Calculated properties

formula; case; method; remark; quadrupolar coupling constant of ⁹¹Zr [MHz]; net spin within the atom's Voronoi cell [electrons]
baddeleyite (ZrO2); aluminum–hafnium complex (AlZr–HfZr), charge 0, spin 1/2, about C1 symmetry, nucleus: Zr with 7 O at 2.03 to 2.33 Å, 2.33 Å from the atom with the most spin; PBEsol on HSE06 geometries; a lower, rearranged state exists; -28.6; -0.010